1. a single O adatom on Ru(0001): r2SCAN+rVV10 nearest-neighbor Ru distance at the saddle point of the minimum-barrier hop 1.92 Å, height above the topmost atom of the clean surface at the saddle point of the lowest-barrier hop 1.40 Å, QTAIM (Bader) charge at the saddle point of the lowest-barrier hop -0.87 e, size of the adatom's Hirshfeld spin moment at the activated state of the easiest hop 0.00 Bohr magnetons